Task: estimate the DFT-LDA result for the polar Pca2₁ phase of HfO2 with 6.25 cat.% Gd and compensating vacancies on 1.56% of O sites ((001) film at +3% biaxial strain, one quasi-random Hf30Gd2O63 cell) (remark: not checked against measurements; 4f levels left out).
Answer: computed band gap (counting any defect levels) 3.4 eV